First-principles data

PBEsol + Boltzmann transport with a constant mean free path predicts that strontium niobium oxide (Sr2Nb5O9) in P4/mmm (r2SCAN-relaxed structure) (remark: the same calculation in r2SCAN missed its lab check; so anisotropic that a polycrystal's value can lie far from the mean) has a Hall carrier density at 295 K from the absolute value of the average Hall coefficient of 1.75 ×10²² cm⁻³ and a Hall mobility at 295 K divided by the mean free path in nm of 1.28 cm²/(V s).

HSE06 + Boltzmann transport with a constant mean free path predicts that spinel CuZr2S4 (r2SCAN-relaxed structure) (remark: the same calculation in r2SCAN missed its lab check) has a Hall carrier density at 295 K from the absolute value of the average Hall coefficient of 0.758 ×10²² cm⁻³ and a Hall mobility at 295 K divided by the mean free path in nm of 3.68 cm²/(V s).